{"compound": "MoIrO6", "space_group": "P4/mmm", "system": "10 GPa", "method": "DFT-PBE", "volume [Å³/atom]": 13.1}
{"compound": "TaAs", "space_group": "I4_1md", "method": "DFT-PBEsol", "volume [Å³/atom]": 17.1}
{"compound": "VAlO3", "space_group": "R32", "method": "DFT-PBEsol", "volume [Å³/atom]": 9.2}
{"compound": "Ni4GeSi", "space_group": "P-6m2", "method": "PET-MAD-S 1.6 (machine-learned potential)", "volume [Å³/atom]": 11.1}
{"compound": "Fe3Co", "space_group": "Cmmm", "system": "under uniaxial strain of +1.5% in the [001] direction", "method": "MEAM (force field)", "volume [Å³/atom]": 11.6}
{"compound": "Ge5C", "space_group": "P-62m", "method": "MACE-MPA-0 (machine-learned potential)", "volume [Å³/atom]": 19.2}
{"compound": "GeBiGa3Te7", "space_group": "P3m1", "system": "ε_biax = +0.75% in the (0001) plane", "method": "r2SCAN+rVV10", "volume [Å³/atom]": 28.9}
{"compound": "Pb4CrV3O13", "space_group": "R3m", "method": "PBE+U", "volume [Å³/atom]": 13.0}